Simulation summary

crystal, symmetry, system, functional, remark, result
AcRu2Ge2, Pnma, -, r2SCAN meta-GGA, -, shear modulus μ 27 GPa; Young's modulus of elasticity 74 GPa
Pd2GaSn3, Pcca, -, r2SCAN meta-GGA, -, E_f -0.34 eV per atom
Cs2Mg24Te25, I-4m2, -, HSE06 hybrid DFT, -, calculated E_gap 2.43 eV
TiTa3Si2, F222, -, r2SCAN meta-GGA, -, average energy of a set of vacancies 2.79 eV
Gd3Ga5O12 garnet, -, neutral vacant Ga site, r2SCAN meta-GGA, -, change in total supercell magnetisation on introducing a vacancy 1 μ_B
BeSi2C2, P3m1, -, r2SCAN meta-GGA, -, net magnetic moment μ 0.00 μB per atom
Y5TaWO12, P-1, (001) facet, r2SCAN meta-GGA, may be polar, surface energy per unit area 1.32 J m⁻²
MgGa2SiAs4, I-42m, -, r²SCAN+rVV10, -, net magnetic moment μ 0.00 μB per atom